DFT results

One Ar atom in non-crystalline SiBCN with 8 atom % H (represented by Si$_{28}$B$_{24}$N$_{54}$C$_{8}$H$_{10}$) (in the ring of 4 Si, 3 B and 7 N atoms forming one cell's bottleneck, centered 1.73 Å from the closest atom of the undeformed glass, with a closest contact of 2.07 Å between Ar and H) was studied in transition-state theory on r2SCAN+rVV10 (remark: not checked against measurements; the glass is a bond-switching model; uncertain by an order of magnitude or more; a real film may be far more permeable), where its base-10 logarithm of the gas permeability of that cell in mol/(m·s·Pa) at 200 °C in the dilute limit equals -60.5 and its base-10 logarithm of the gas permeability of that cell in mol/(m·s·Pa) at 400 °C in the dilute limit equals -46.8.

One H2O molecule in glassy phosphosilicate network of composition Si$_{32}$P$_{4}$O$_{74}$ with 0.125 P atoms per Si (at the bottleneck of one simulation cell, within a ring of 6 Si, 1 P and 7 O, centered 2.32 Å from the nearest atom of the unperturbed glass, shortest contact H···O 2.05 Å) was studied in transition-state theory on r2SCAN+rVV10 (remark: not checked against measurements; the glass is a bond-switching model; one of the path's saddles is unconfirmed, so the barrier may be too low; uncertain by an order of magnitude or more; a real film may be far more permeable), where its base-10 logarithm of the gas permeability of that cell in mol/(m·s·Pa) at 200 °C in the dilute limit equals -15.8, its base-10 logarithm of the gas permeability of that cell in mol/(m·s·Pa) at 400 °C in the dilute limit equals -15.5 and its base-10 logarithm of the gas permeability of that cell in mol/(m·s·Pa) at 900 °C in the dilute limit equals -15.0.

Within transition-state theory on rev-vdW-DF2 on r2SCAN+rVV10 geometries, one HCl molecule in C$_{96}$H$_{54}$ model of a-C:H at 36 at% H (remark: not checked against measurements; the glass is a bond-switching model; may hold only below about 10^4 Pa; for the intact gas, which may also react with the glass; uncertain by an order of magnitude or more; a real film may be far more permeable; in some cells a lower path may be missing) is found to have a log10 permeability in mol/(m s Pa) at 25 °C (dilute-gas limit, median of 5 cells) of -53.7.

One NO molecule in hydrogenated amorphous SiCN with 39 atomic percent hydrogen (simulated as Si$_{36}$N$_{22}$C$_{28}$H$_{54}$) (one amorphous cell, at the diffusion path's bottleneck, nearest atom 2.06 Å from its center in the gas-free matrix, minimum penetrant–matrix distance N–H 2.21 Å) was studied in transition-state theory on r2SCAN+rVV10 (remark: not checked against measurements; the glass is a bond-switching model; the search can miss sites where the gas takes an electron or reacts; the barrier is only a lower bound for its path; the top is approximate, as no saddle converged; uncertain by an order of magnitude or more; a real film may be far more permeable), where its base-10 logarithm of the gas permeability of that cell in mol/(m·s·Pa) at 25 °C in the dilute limit equals -14.4, its base-10 logarithm of the gas permeability of that cell in mol/(m·s·Pa) at 200 °C in the dilute limit equals -14.5 and its base-10 logarithm of the gas permeability of that cell in mol/(m·s·Pa) at 400 °C in the dilute limit equals -14.5.

Within transition-state theory on r2SCAN+rVV10, one CH4 molecule in amorphous SiO2 of ordinary density, built by bond switching (at one cell's bottleneck, in a ring of 7 Si and 7 O atoms, centred 2.29 Å from the nearest atom of the undisturbed glass, closest contact H to O 2.18 Å) (remark: not checked against measurements; the glass is a bond-switching model; uncertain by an order of magnitude or more; a real film may be far more permeable) is found to have a base-10 logarithm of the gas permeability of that cell in mol/(m·s·Pa) at 25 °C in the dilute limit of -39.0, a base-10 logarithm of the gas permeability of that cell in mol/(m·s·Pa) at 200 °C in the dilute limit of -30.2, a base-10 logarithm of the gas permeability of that cell in mol/(m·s·Pa) at 400 °C in the dilute limit of -25.7 and a base-10 logarithm of the gas permeability of that cell in mol/(m·s·Pa) at 900 °C in the dilute limit of -21.0.

One H2 molecule in porous organosilica glass (SiCOH) with Me/Si = 2/3 (simulation cell: Si$_{27}$C$_{18}$O$_{45}$H$_{54}$) (at the bottleneck of one simulation cell, centered 2.85 Å from the nearest atom of the unperturbed glass, shortest guest–host contact H···H 2.73 Å) was studied in transition-state theory on r2SCAN+rVV10 (remark: not checked against measurements; the glass is a bond-switching model; may be far too high, as there is hardly a barrier; the gas only turns or shifts at the saddle; a lower path may be missing; the top is approximate, as no saddle converged; uncertain by an order of magnitude or more; a real film may be far more permeable), where its base-10 logarithm of the gas permeability of that cell in mol/(m·s·Pa) at 25 °C in the dilute limit equals -11.3, its base-10 logarithm of the gas permeability of that cell in mol/(m·s·Pa) at 200 °C in the dilute limit equals -11.2 and its base-10 logarithm of the gas permeability of that cell in mol/(m·s·Pa) at 400 °C in the dilute limit equals -11.1.

One CH4 molecule in hydrogen-free a-SiOC containing 9 at.% carbon (Si$_{42}$C$_{10}$O$_{64}$ cell) (at the bottleneck of one simulation cell, within a ring of 12 Si, 1 C and 11 O, centered 2.7 Å from the nearest atom of the unperturbed glass, shortest contact H···O 2.16 Å) was studied in transition-state theory on r2SCAN+rVV10 (remark: not checked against measurements; the glass is a bond-switching model; uncertain by an order of magnitude or more; a real film may be far more permeable), where its base-10 logarithm of the gas permeability of that cell in mol/(m·s·Pa) at 200 °C in the dilute limit equals -15.1, its base-10 logarithm of the gas permeability of that cell in mol/(m·s·Pa) at 400 °C in the dilute limit equals -14.8 and its base-10 logarithm of the gas permeability of that cell in mol/(m·s·Pa) at 900 °C in the dilute limit equals -14.3.

Within transition-state theory on r2SCAN+rVV10, one CO2 molecule in amorphous organosilica (SiCOH) with a quarter of its siloxane linkages replaced by Si-CH$_{2}$-Si (represented by Si$_{32}$C$_{16}$O$_{48}$H$_{32}$) (remark: not checked against measurements; the glass is a bond-switching model; may hold only below about 10^4 Pa; uncertain by an order of magnitude or more; a real film may be far more permeable; in some cells a lower path may be missing) is found to have a log10 permeability in mol/(m s Pa) at 25 °C (dilute-gas limit, median of 5 cells) of -21.9.

Within transition-state theory on PBE0-D3(BJ) on r2SCAN+rVV10 geometries, one Ar atom in Si$_{4}$O$_{5}$N$_{2}$ with an amorphous structure (remark: not checked against measurements; a learned potential made the glass; uncertain by an order of magnitude or more; a real film may be far more permeable) is found to have a log10 permeability in mol/(m s Pa) at 25 °C (dilute-gas limit, median of 5 cells) of -52.3, a log10 permeability in mol/(m s Pa) at 200 °C (dilute-gas limit, median of 5 cells) of -38.1, a log10 permeability in mol/(m s Pa) at 400 °C (dilute-gas limit, median of 5 cells) of -30.9 and a log10 permeability in mol/(m s Pa) at 900 °C (dilute-gas limit, median of 5 cells) of -23.6.

Within transition-state theory on rev-vdW-DF2 on r2SCAN+rVV10 geometries, one H2O molecule in Si$_{2}$N$_{2}$O with an amorphous structure (remark: not checked against measurements; a learned potential made the glass; may hold only below about 10^2 Pa; for the intact gas, which may also react with the glass; uncertain by an order of magnitude or more; a real film may be far more permeable; in some cells the gas reacts beyond the saddle) is found to have a log10 permeability in mol/(m s Pa) at 25 °C (dilute-gas limit, median of 5 cells) of -63.6.

One CO2 molecule in hydrogenated amorphous SiC with 42 atomic percent hydrogen (simulated as Si$_{40}$C$_{44}$H$_{60}$) was studied in transition-state theory on r2SCAN+rVV10 (remark: not checked against measurements; the glass is a bond-switching model; for the intact gas, which may also react with the glass; uncertain by an order of magnitude or more; a real film may be far more permeable; in some cells the barrier is only a lower bound for its path), where its log10 permeability in mol/(m s Pa) at 25 °C (dilute-gas limit, median of 5 cells) equals -46.0, its log10 permeability in mol/(m s Pa) at 200 °C (dilute-gas limit, median of 5 cells) equals -34.9 and its log10 permeability in mol/(m s Pa) at 400 °C (dilute-gas limit, median of 5 cells) equals -29.2.

One H2 molecule in hydrogenated amorphous silicon nitride (SiN:H) with 20% H (modelled as Si44N62H26) (at one cell's bottleneck, in a ring of 6 Si and 6 N atoms, centred 1.72 Å from the nearest atom of the undisturbed glass, closest contact H to H 1.76 Å) was studied in transition-state theory on r2SCAN+rVV10 (remark: not checked against measurements; the glass is a bond-switching model; uncertain by an order of magnitude or more; a real film may be far more permeable), where its base-10 logarithm of the gas permeability of that cell in mol/(m·s·Pa) at 25 °C in the dilute limit equals -40.4, its base-10 logarithm of the gas permeability of that cell in mol/(m·s·Pa) at 200 °C in the dilute limit equals -30.3 and its base-10 logarithm of the gas permeability of that cell in mol/(m·s·Pa) at 400 °C in the dilute limit equals -25.2.

Within transition-state theory on rev-vdW-DF2 on r2SCAN+rVV10 geometries, one H2O molecule in organosilicate glass (SiCOH) with one methyl group to each Si (modelled as Si22C22O33H66) (remark: not checked against measurements; the glass is a bond-switching model; uncertain by an order of magnitude or more; a real film may be far more permeable; in some cells a lower path may be missing) is found to have a log10 permeability in mol/(m s Pa) at 200 °C (dilute-gas limit, median of 5 cells) of -15.0 and a log10 permeability in mol/(m s Pa) at 400 °C (dilute-gas limit, median of 5 cells) of -14.8.

Within transition-state theory on r2SCAN+rVV10, one triplet O2 molecule in non-crystalline SiOCN with 11 atom % H (represented by Si$_{40}$O$_{40}$N$_{18}$C$_{10}$H$_{14}$) (at one cell's bottleneck, in a ring of 8 Si, 1 C, 2 N and 5 O atoms, centred 2.12 Å from the nearest atom of the undisturbed glass, closest contact O to H 2.27 Å) (remark: not checked against measurements; the glass is a bond-switching model; the search can miss sites where the gas takes an electron or reacts; uncertain by an order of magnitude or more; a real film may be far more permeable) is found to have a base-10 logarithm of the gas permeability of that cell in mol/(m·s·Pa) at 25 °C in the dilute limit of -17.6, a base-10 logarithm of the gas permeability of that cell in mol/(m·s·Pa) at 200 °C in the dilute limit of -16.6 and a base-10 logarithm of the gas permeability of that cell in mol/(m·s·Pa) at 400 °C in the dilute limit of -16.1.

Within transition-state theory on r2SCAN on r2SCAN+rVV10 geometries, one HCl molecule in hydrogenated amorphous silicon carbonitride (SiCN:H) with 21% H (modelled as Si46N32C26H28) (remark: not checked against measurements; the glass is a bond-switching model; for the intact gas, which may also react with the glass; may be too low, as a cell with no path isn't counted; uncertain by an order of magnitude or more; a real film may be far more permeable) is found to have a log10 of the permeability in mol/(m s Pa) (dilute gas, 200 °C, median from one cell) of -27.7 and a log10 of the permeability in mol/(m s Pa) (dilute gas, 400 °C, median from one cell) of -24.0.

Within transition-state theory on r2SCAN on r2SCAN+rVV10 geometries, one H2O molecule in Si-rich a-SiN:H with 13 at.% H (Si$_{52}$N$_{56}$H$_{16}$ model) (remark: not checked against measurements; the glass is a bond-switching model; for the intact gas, which may also react with the glass; may be too low, as a cell with no path isn't counted; uncertain by an order of magnitude or more; a real film may be far more permeable) is found to have a log10 of the permeability in mol/(m s Pa) (dilute gas, 200 °C, median from one cell) of -64.0 and a log10 of the permeability in mol/(m s Pa) (dilute gas, 400 °C, median from one cell) of -49.9.

Within transition-state theory on r2SCAN+rVV10, one H2O molecule in x = 1.75 composition of a-SiOₓ modeled by Si$_{40}$O$_{70}$ (single-cell bottleneck in a ring containing 7 silicon and 6 oxygen atoms, center-to-nearest-atom distance 2.37 Å in the pristine glass, closest approach 1.94 Å between H and O) (remark: not checked against measurements; the glass is a bond-switching model; uncertain by an order of magnitude or more; a real film may be far more permeable) is found to have a base-10 logarithm of the gas permeability of that cell in mol/(m·s·Pa) at 200 °C in the dilute limit of -15.4, a base-10 logarithm of the gas permeability of that cell in mol/(m·s·Pa) at 400 °C in the dilute limit of -15.2 and a base-10 logarithm of the gas permeability of that cell in mol/(m·s·Pa) at 900 °C in the dilute limit of -14.9.

Within transition-state theory on r2SCAN+rVV10, one N2 molecule in SiO$_{2}$ glass with six Si atoms per OH group (represented by Si$_{36}$O$_{75}$H$_{6}$) (single-cell bottleneck in a ring containing 7 silicon and 7 oxygen atoms, center-to-nearest-atom distance 2.01 Å in the pristine glass, closest approach 2.50 Å between N and O) (remark: not checked against measurements; the glass is a bond-switching model; uncertain by an order of magnitude or more; a real film may be far more permeable) is found to have a base-10 logarithm of the gas permeability of that cell in mol/(m·s·Pa) at 25 °C in the dilute limit of -34.7, a base-10 logarithm of the gas permeability of that cell in mol/(m·s·Pa) at 200 °C in the dilute limit of -27.4 and a base-10 logarithm of the gas permeability of that cell in mol/(m·s·Pa) at 400 °C in the dilute limit of -23.6.

One Ar atom in amorphous Al3O3N was studied in transition-state theory on rev-vdW-DF2 on r2SCAN+rVV10 geometries (remark: not checked against measurements; a learned potential made the glass; uncertain by an order of magnitude or more; a real film may be far more permeable; in some cells one of the path's saddles is unconfirmed, so the barrier may be too low, or a lower path may be missing), where its log10 permeability in mol/(m s Pa) at 25 °C (dilute-gas limit, median of 5 cells) equals -107.6, its log10 permeability in mol/(m s Pa) at 200 °C (dilute-gas limit, median of 5 cells) equals -73.2 and its log10 permeability in mol/(m s Pa) at 400 °C (dilute-gas limit, median of 5 cells) equals -55.7.

One N2 molecule in amorphous Al2O3 was studied in transition-state theory on rev-vdW-DF2 on r2SCAN+rVV10 geometries (remark: not checked against measurements; a learned potential made the glass; for the intact gas, which may also react with the glass; uncertain by an order of magnitude or more; a real film may be far more permeable; in some cells a lower path may be missing, or the gas is partly an ion, which semilocal DFT favours, or one of the path's saddles is unconfirmed, so the barrier may be too low, or the gas only turns or shifts at the saddle), where its log10 permeability in mol/(m s Pa) at 25 °C (dilute-gas limit, median of 5 cells) equals -104.8, its log10 permeability in mol/(m s Pa) at 200 °C (dilute-gas limit, median of 5 cells) equals -71.9 and its log10 permeability in mol/(m s Pa) at 400 °C (dilute-gas limit, median of 5 cells) equals -55.2.

Within transition-state theory on r2SCAN+rVV10, one H2 molecule in MgSiO$_{3}$ with an amorphous structure (at the bottleneck of one simulation cell, within a ring of 1 Mg, 4 Si and 5 O, centered 1.74 Å from the nearest atom of the unperturbed glass, shortest contact H···O 2.10 Å) (remark: not checked against measurements; a learned potential made the glass; uncertain by an order of magnitude or more; a real film may be far more permeable) is found to have a base-10 logarithm of the gas permeability of that cell in mol/(m·s·Pa) at 25 °C in the dilute limit of -38.1, a base-10 logarithm of the gas permeability of that cell in mol/(m·s·Pa) at 200 °C in the dilute limit of -29.1, a base-10 logarithm of the gas permeability of that cell in mol/(m·s·Pa) at 400 °C in the dilute limit of -24.5 and a base-10 logarithm of the gas permeability of that cell in mol/(m·s·Pa) at 900 °C in the dilute limit of -19.8.

One Ar atom in sp²-bonded a-BN was studied in transition-state theory on PBE0-D3(BJ) on r2SCAN+rVV10 geometries (remark: not checked against measurements; the glass is a bond-switching model; uncertain by an order of magnitude or more; a real film may be far more permeable; in some cells counted from a lower form of the glass, or one of the path's saddles is unconfirmed, so the barrier may be too low), where its log10 permeability in mol/(m s Pa) at 25 °C (dilute-gas limit, median of 5 cells) equals -69.8, its log10 permeability in mol/(m s Pa) at 200 °C (dilute-gas limit, median of 5 cells) equals -49.2 and its log10 permeability in mol/(m s Pa) at 400 °C (dilute-gas limit, median of 5 cells) equals -38.7.

Within transition-state theory on r2SCAN+rVV10, one N2 molecule in ZrO$_{2}$ with an amorphous structure (single-cell bottleneck in a ring containing 5 zirconium and 5 oxygen atoms, center-to-nearest-atom distance 1.2 Å in the pristine glass, closest approach 2.21 Å between N and O) (remark: not checked against measurements; a learned potential made the glass; bonds of the glass change; for the intact gas, which may also react with the glass; uncertain by an order of magnitude or more; a real film may be far more permeable) is found to have a base-10 logarithm of the gas permeability of that cell in mol/(m·s·Pa) at 25 °C in the dilute limit of -98.2, a base-10 logarithm of the gas permeability of that cell in mol/(m·s·Pa) at 200 °C in the dilute limit of -67.8 and a base-10 logarithm of the gas permeability of that cell in mol/(m·s·Pa) at 400 °C in the dilute limit of -52.3.

One Kr atom in fluorosilicate glass (SiOF) with 7% F (modelled as Si36F8O68) (at one cell's bottleneck, in a ring of 8 Si and 8 O atoms, centred 2.41 Å from the nearest atom of the undisturbed glass, closest contact Kr to O 2.83 Å) was studied in transition-state theory on r2SCAN+rVV10 (remark: not checked against measurements; the glass is a bond-switching model; uncertain by an order of magnitude or more; a real film may be far more permeable), where its base-10 logarithm of the gas permeability of that cell in mol/(m·s·Pa) at 200 °C in the dilute limit equals -22.0, its base-10 logarithm of the gas permeability of that cell in mol/(m·s·Pa) at 400 °C in the dilute limit equals -19.7 and its base-10 logarithm of the gas permeability of that cell in mol/(m·s·Pa) at 900 °C in the dilute limit equals -17.3.